Relaxed structures from a DFT study of the step O-H* + O-MoO2Cl* → (O)2MoO2* + HCl (earlier: MoO2Cl2 binds at O-H and loses Cl as HCl) on Si(100)-(2×1), with one OH and one H on each dimer, and every OH on the same side of the row

They can include metastable forms, forms that only their symmetry keeps from distorting, and reference structures, such as a clean host or a free molecule. Many lattices were held, and may come from another functional. Learned potentials proposed many of the starting structures, and made any amorphous part.

A slab (1 Cl, 23 H, 1 Mo, 6 O and 56 Si atoms), relaxed in r2SCAN+rVV10 with the first 32 atoms held:
87
Lattice="10.8715 0 0 0 10.8715 0 0 0 23" pbc="T T F"
H 0.806 0.806 4.756
H 6.239 0.804 4.75
H 1.912 1.912 4.756
H 7.35 1.914 4.75
H 3.524 3.524 4.756
H 8.957 3.522 4.75
H 4.63 4.63 4.756
H 10.068 4.632 4.75
H 0.804 6.239 4.75
H 6.242 6.242 4.756
H 7.348 7.348 4.756
H 1.914 7.35 4.75
H 3.522 8.957 4.75
H 8.959 8.959 4.756
H 4.632 10.068 4.75
H 10.066 10.066 4.756
Si 0 0 5.678
Si 5.436 0 5.678
Si 2.718 2.718 5.678
Si 8.154 2.718 5.678
Si 0 5.436 5.678
Si 5.436 5.436 5.678
Si 2.718 8.154 5.678
Si 8.154 8.154 5.678
Si 4.077 1.359 7.037
Si 9.513 1.359 7.037
Si 1.359 4.077 7.037
Si 6.795 4.077 7.037
Si 4.077 6.795 7.037
Si 9.513 6.795 7.037
Si 1.359 9.513 7.037
Si 6.795 9.513 7.037
Si 8.131 0.026 8.391
Si 5.458 2.7 8.39
Si 10.848 2.74 8.395
Si 8.178 5.407 8.389
Si 2.696 5.458 8.392
Si 0.026 8.133 8.388
Si 5.413 8.176 8.391
Si 2.731 10.854 8.395
Si 1.347 1.358 9.683
Si 4.081 4.082 9.67
Si 6.792 6.783 9.657
Si 9.516 9.515 9.659
Si 6.8 1.371 9.825
Si 9.509 4.069 9.833
Si 1.361 6.797 9.824
Si 4.072 9.516 9.821
Si 2.734 2.709 10.983
Si 5.451 5.426 10.995
Si 8.173 8.129 10.951
Si 10.859 10.863 11.008
Si 5.439 0.007 11.204
Si 8.153 2.716 11.246
Si 0 5.434 11.217
Si 2.722 8.152 11.222
Si 6.875 9.427 12.395
Si 9.551 1.265 12.515
Si 4.028 1.435 12.474
Si 1.453 4.024 12.454
Si 6.731 4.148 12.5
Si 4.155 6.726 12.467
Si 9.446 6.86 12.463
Si 1.289 9.57 12.475
Si 0.55 2.193 13.617
Si 2.244 0.483 13.676
Si 4.934 3.228 13.705
Si 3.225 4.945 13.703
Si 7.646 5.964 13.683
Si 5.943 7.681 13.666
Si 10.374 8.641 13.687
Si 8.61 10.297 13.713
H 2.574 0.151 15.093
H 5.277 2.852 15.106
H 8.015 5.656 15.096
H 10.736 8.258 15.084
O 0.146 2.633 15.205
O 2.7 5.366 15.22
O 5.476 8.147 15.192
O 7.932 10.471 15.215
O 8.2 2.882 15.253
H 6.046 8.814 15.595
H 3.247 5.996 15.7
H 8.437 0.009 15.938
Mo 9.529 2.708 16.278
O 9.35 1.204 17.056
Cl 9.619 4.398 17.767

A slab (1 Cl, 23 H, 1 Mo, 6 O and 56 Si atoms), relaxed in rev-vdW-DF2 with the first 32 atoms held:
87
Lattice="10.8715 0 0 0 10.8715 0 0 0 23" pbc="T T F"
H 0.806 0.806 4.756
H 6.239 0.804 4.75
H 1.912 1.912 4.756
H 7.35 1.914 4.75
H 3.524 3.524 4.756
H 8.957 3.522 4.75
H 4.63 4.63 4.756
H 10.068 4.632 4.75
H 0.804 6.239 4.75
H 6.242 6.242 4.756
H 7.348 7.348 4.756
H 1.914 7.35 4.75
H 3.522 8.957 4.75
H 8.959 8.959 4.756
H 4.632 10.068 4.75
H 10.066 10.066 4.756
Si 0 0 5.678
Si 5.436 0 5.678
Si 2.718 2.718 5.678
Si 8.154 2.718 5.678
Si 0 5.436 5.678
Si 5.436 5.436 5.678
Si 2.718 8.154 5.678
Si 8.154 8.154 5.678
Si 4.077 1.359 7.037
Si 9.513 1.359 7.037
Si 1.359 4.077 7.037
Si 6.795 4.077 7.037
Si 4.077 6.795 7.037
Si 9.513 6.795 7.037
Si 1.359 9.513 7.037
Si 6.795 9.513 7.037
Si 8.131 0.026 8.403
Si 5.458 2.701 8.402
Si 10.849 2.739 8.407
Si 8.178 5.406 8.401
Si 2.697 5.458 8.404
Si 0.025 8.134 8.4
Si 5.413 8.176 8.403
Si 2.73 10.855 8.408
Si 1.346 1.358 9.71
Si 4.082 4.082 9.694
Si 6.792 6.782 9.682
Si 9.517 9.516 9.684
Si 6.801 1.372 9.844
Si 1.36 6.796 9.843
Si 4.073 9.517 9.84
Si 9.509 4.067 9.853
Si 2.738 2.707 11.02
Si 5.453 5.423 11.032
Si 8.177 8.126 10.986
Si 10.859 10.863 11.047
Si 5.441 0.009 11.23
Si 0 5.432 11.245
Si 2.722 8.151 11.247
Si 8.153 2.716 11.278
Si 6.874 9.429 12.433
Si 4.035 1.432 12.519
Si 1.453 4.027 12.496
Si 6.734 4.146 12.548
Si 4.15 6.728 12.504
Si 9.45 6.856 12.507
Si 1.293 9.565 12.518
Si 9.545 1.265 12.563
Si 2.256 0.472 13.731
Si 0.556 2.188 13.663
Si 7.647 5.967 13.738
Si 5.936 7.686 13.711
Si 10.381 8.634 13.745
Si 4.937 3.226 13.765
Si 3.223 4.949 13.756
Si 8.608 10.291 13.768
H 2.59 0.136 15.159
H 5.284 2.84 15.176
H 8.02 5.666 15.164
O 5.448 8.161 15.246
H 10.753 8.242 15.15
O 0.148 2.631 15.27
O 8.198 2.899 15.293
O 2.678 5.383 15.28
O 7.906 10.454 15.279
H 6.025 8.836 15.654
H 3.23 6.022 15.765
H 8.41 0.007 16.01
Mo 9.524 2.72 16.342
O 9.325 1.207 17.126
Cl 9.601 4.426 17.826

A slab (1 Cl, 23 H, 1 Mo, 6 O and 56 Si atoms), relaxed in PBEsol with the first 32 atoms held:
87
Lattice="10.8715 0 0 0 10.8715 0 0 0 23" pbc="T T F"
H 0.806 0.806 4.756
H 6.239 0.804 4.75
H 1.912 1.912 4.756
H 7.35 1.914 4.75
H 3.524 3.524 4.756
H 8.957 3.522 4.75
H 4.63 4.63 4.756
H 10.068 4.632 4.75
H 0.804 6.239 4.75
H 6.242 6.242 4.756
H 7.348 7.348 4.756
H 1.914 7.35 4.75
H 3.522 8.957 4.75
H 8.959 8.959 4.756
H 4.632 10.068 4.75
H 10.066 10.066 4.756
Si 0 0 5.678
Si 5.436 0 5.678
Si 2.718 2.718 5.678
Si 8.154 2.718 5.678
Si 0 5.436 5.678
Si 5.436 5.436 5.678
Si 2.718 8.154 5.678
Si 8.154 8.154 5.678
Si 4.077 1.359 7.037
Si 9.513 1.359 7.037
Si 1.359 4.077 7.037
Si 6.795 4.077 7.037
Si 4.077 6.795 7.037
Si 9.513 6.795 7.037
Si 1.359 9.513 7.037
Si 6.795 9.513 7.037
Si 8.13 0.026 8.39
Si 5.458 2.702 8.393
Si 10.848 2.741 8.394
Si 8.179 5.404 8.389
Si 2.694 5.46 8.392
Si 0.03 8.132 8.389
Si 5.41 8.178 8.39
Si 2.73 10.853 8.396
Si 1.346 1.36 9.685
Si 4.078 4.086 9.674
Si 6.79 6.783 9.653
Si 9.52 9.518 9.657
Si 6.799 1.368 9.823
Si 9.513 4.07 9.832
Si 1.364 6.796 9.828
Si 4.068 9.513 9.822
Si 8.185 8.119 10.945
Si 2.733 2.707 10.99
Si 5.444 5.437 11
Si 10.86 10.865 11.015
Si 5.438 0.001 11.197
Si 8.157 2.713 11.237
Si 0.004 5.433 11.217
Si 2.726 8.148 11.23
Si 6.876 9.416 12.375
Si 9.54 1.259 12.52
Si 4.03 1.425 12.472
Si 1.447 4.02 12.461
Si 6.732 4.148 12.478
Si 4.157 6.731 12.493
Si 9.45 6.854 12.465
Si 1.286 9.564 12.477
Si 0.54 2.188 13.624
Si 2.238 0.482 13.668
Si 4.94 3.223 13.687
Si 3.229 4.931 13.709
Si 7.653 5.947 13.68
Si 5.968 7.679 13.676
Si 10.362 8.646 13.686
Si 8.595 10.293 13.707
H 2.566 0.156 15.102
H 5.309 2.847 15.099
H 8.029 5.582 15.092
H 10.73 8.263 15.096
O 0.168 2.629 15.22
O 2.704 5.322 15.243
O 5.561 8.199 15.209
O 7.893 10.494 15.2
H 6.156 8.904 15.539
H 3.283 5.918 15.75
H 8.393 0.116 15.904
O 9.296 1.125 16.929
Mo 10.228 2.557 16.86
O 9.173 3.863 17.019
Cl 0.859 2.581 18.53

A slab (22 H, 1 Mo, 6 O and 56 Si atoms), relaxed in r2SCAN+rVV10 with the first 32 atoms held:
85
Lattice="10.8715 0 0 0 10.8715 0 0 0 23" pbc="T T F"
H 0.806 0.806 4.756
H 6.239 0.804 4.75
H 1.912 1.912 4.756
H 7.35 1.914 4.75
H 3.524 3.524 4.756
H 8.957 3.522 4.75
H 4.63 4.63 4.756
H 10.068 4.632 4.75
H 0.804 6.239 4.75
H 6.242 6.242 4.756
H 7.348 7.348 4.756
H 1.914 7.35 4.75
H 3.522 8.957 4.75
H 8.959 8.959 4.756
H 4.632 10.068 4.75
H 10.066 10.066 4.756
Si 0 0 5.678
Si 5.436 0 5.678
Si 2.718 2.718 5.678
Si 8.154 2.718 5.678
Si 0 5.436 5.678
Si 5.436 5.436 5.678
Si 2.718 8.154 5.678
Si 8.154 8.154 5.678
Si 4.077 1.359 7.037
Si 9.513 1.359 7.037
Si 1.359 4.077 7.037
Si 6.795 4.077 7.037
Si 4.077 6.795 7.037
Si 9.513 6.795 7.037
Si 1.359 9.513 7.037
Si 6.795 9.513 7.037
Si 8.135 0.023 8.393
Si 5.467 2.7 8.389
Si 10.847 2.742 8.391
Si 8.166 5.413 8.394
Si 2.694 5.461 8.391
Si 0.024 8.142 8.394
Si 5.414 8.173 8.393
Si 2.737 10.84 8.39
Si 1.346 1.345 9.659
Si 4.09 4.089 9.659
Si 6.785 6.791 9.68
Si 9.515 9.521 9.679
Si 6.807 1.367 9.826
Si 9.509 4.079 9.824
Si 1.358 6.799 9.825
Si 4.072 9.501 9.827
Si 2.758 2.677 10.932
Si 10.862 0.014 11.018
Si 5.418 5.445 11.02
Si 8.187 8.119 10.978
Si 8.163 2.725 11.239
Si 10.865 5.443 11.212
Si 2.715 8.143 11.24
Si 5.451 10.86 11.196
Si 4.03 1.408 12.446
Si 1.456 3.981 12.359
Si 6.876 9.421 12.411
Si 9.569 1.303 12.538
Si 6.734 4.161 12.477
Si 4.131 6.735 12.543
Si 9.451 6.85 12.51
Si 1.281 9.574 12.474
Si 2.253 0.475 13.666
Si 0.582 2.208 13.655
Si 4.964 3.184 13.667
Si 3.227 4.85 13.665
Si 7.638 5.951 13.711
Si 5.949 7.685 13.71
Si 10.366 8.662 13.701
Si 8.622 10.333 13.69
O 10.702 5.606 15.007
H 2.61 0.145 15.077
H 5.294 2.821 15.076
H 7.96 5.574 15.115
H 10.73 8.355 15.113
O 0.419 2.767 15.238
O 2.657 4.982 15.244
O 5.52 8.195 15.225
O 7.987 10.606 15.21
H 6.097 8.864 15.612
Mo 0.903 4.519 15.755
H 8.573 0.105 15.877
O 0.735 4.674 17.424

A slab (22 H, 1 Mo, 6 O and 56 Si atoms), relaxed in rev-vdW-DF2 with the first 32 atoms held:
85
Lattice="10.8715 0 0 0 10.8715 0 0 0 23" pbc="T T F"
H 0.806 0.806 4.756
H 6.239 0.804 4.75
H 1.912 1.912 4.756
H 7.35 1.914 4.75
H 3.524 3.524 4.756
H 8.957 3.522 4.75
H 4.63 4.63 4.756
H 10.068 4.632 4.75
H 0.804 6.239 4.75
H 6.242 6.242 4.756
H 7.348 7.348 4.756
H 1.914 7.35 4.75
H 3.522 8.957 4.75
H 8.959 8.959 4.756
H 4.632 10.068 4.75
H 10.066 10.066 4.756
Si 0 0 5.678
Si 5.436 0 5.678
Si 2.718 2.718 5.678
Si 8.154 2.718 5.678
Si 0 5.436 5.678
Si 5.436 5.436 5.678
Si 2.718 8.154 5.678
Si 8.154 8.154 5.678
Si 4.077 1.359 7.037
Si 9.513 1.359 7.037
Si 1.359 4.077 7.037
Si 6.795 4.077 7.037
Si 4.077 6.795 7.037
Si 9.513 6.795 7.037
Si 1.359 9.513 7.037
Si 6.795 9.513 7.037
Si 8.135 0.022 8.405
Si 5.466 2.701 8.401
Si 10.847 2.743 8.402
Si 8.165 5.414 8.406
Si 2.693 5.46 8.403
Si 0.024 8.142 8.406
Si 5.415 8.173 8.405
Si 2.736 10.84 8.402
Si 1.346 1.345 9.682
Si 4.09 4.09 9.683
Si 6.785 6.791 9.704
Si 9.516 9.52 9.702
Si 6.807 1.368 9.844
Si 9.51 4.08 9.844
Si 1.357 6.798 9.845
Si 4.071 9.5 9.846
Si 2.761 2.674 10.967
Si 8.193 8.114 11.014
Si 10.862 0.015 11.052
Si 5.418 5.446 11.055
Si 10.865 5.442 11.243
Si 5.452 10.859 11.221
Si 8.163 2.727 11.266
Si 2.714 8.142 11.267
Si 1.457 3.981 12.402
Si 6.875 9.421 12.448
Si 4.036 1.403 12.487
Si 6.738 4.161 12.518
Si 1.283 9.571 12.514
Si 9.564 1.307 12.579
Si 4.127 6.739 12.587
Si 9.456 6.845 12.561
Si 2.262 0.465 13.72
Si 0.584 2.202 13.701
Si 4.974 3.175 13.722
Si 3.232 4.847 13.713
Si 8.619 10.336 13.737
Si 7.638 5.948 13.77
Si 5.946 7.69 13.76
Si 10.37 8.661 13.759
O 10.697 5.608 15.015
H 2.624 0.128 15.141
H 5.312 2.805 15.14
H 7.957 5.561 15.184
H 10.744 8.358 15.182
O 0.416 2.762 15.303
O 2.659 4.979 15.312
O 5.5 8.214 15.284
O 7.958 10.614 15.265
H 6.083 8.895 15.671
Mo 0.892 4.526 15.811
H 8.541 0.129 15.941
O 0.696 4.707 17.486

A slab (22 H, 1 Mo, 6 O and 56 Si atoms), relaxed in PBEsol with the first 32 atoms held:
85
Lattice="10.8715 0 0 0 10.8715 0 0 0 23" pbc="T T F"
H 0.806 0.806 4.756
H 6.239 0.804 4.75
H 1.912 1.912 4.756
H 7.35 1.914 4.75
H 3.524 3.524 4.756
H 8.957 3.522 4.75
H 4.63 4.63 4.756
H 10.068 4.632 4.75
H 0.804 6.239 4.75
H 6.242 6.242 4.756
H 7.348 7.348 4.756
H 1.914 7.35 4.75
H 3.522 8.957 4.75
H 8.959 8.959 4.756
H 4.632 10.068 4.75
H 10.066 10.066 4.756
Si 0 0 5.678
Si 5.436 0 5.678
Si 2.718 2.718 5.678
Si 8.154 2.718 5.678
Si 0 5.436 5.678
Si 5.436 5.436 5.678
Si 2.718 8.154 5.678
Si 8.154 8.154 5.678
Si 4.077 1.359 7.037
Si 9.513 1.359 7.037
Si 1.359 4.077 7.037
Si 6.795 4.077 7.037
Si 4.077 6.795 7.037
Si 9.513 6.795 7.037
Si 1.359 9.513 7.037
Si 6.795 9.513 7.037
Si 8.133 0.023 8.393
Si 5.466 2.702 8.39
Si 10.845 2.744 8.39
Si 8.165 5.412 8.393
Si 2.692 5.462 8.39
Si 0.026 8.142 8.393
Si 5.413 8.174 8.393
Si 2.736 10.84 8.39
Si 1.344 1.345 9.66
Si 4.091 4.093 9.662
Si 6.785 6.791 9.679
Si 9.517 9.521 9.677
Si 6.807 1.369 9.824
Si 9.508 4.079 9.823
Si 1.359 6.8 9.824
Si 4.07 9.5 9.826
Si 2.762 2.674 10.935
Si 10.859 0.014 11.023
Si 5.418 5.45 11.027
Si 8.203 8.105 10.976
Si 8.164 2.723 11.238
Si 10.867 5.442 11.206
Si 2.718 8.14 11.24
Si 5.451 10.86 11.188
Si 4.034 1.404 12.444
Si 1.455 3.984 12.357
Si 6.88 9.415 12.387
Si 9.563 1.301 12.543
Si 6.739 4.159 12.474
Si 9.462 6.838 12.518
Si 1.283 9.571 12.47
Si 4.135 6.742 12.553
Si 0.585 2.202 13.646
Si 2.253 0.473 13.66
Si 4.966 3.184 13.661
Si 3.233 4.847 13.657
Si 7.639 5.949 13.706
Si 5.967 7.691 13.707
Si 10.367 8.661 13.695
Si 8.618 10.318 13.681
O 10.711 5.595 14.872
H 2.608 0.143 15.085
H 5.295 2.822 15.085
H 7.963 5.574 15.124
H 10.729 8.354 15.122
O 0.415 2.761 15.241
O 2.66 4.984 15.248
O 5.588 8.237 15.233
O 7.952 10.557 15.207
H 6.186 8.943 15.55
Mo 0.89 4.53 15.696
H 8.546 0.02 15.901
O 0.665 4.744 17.356
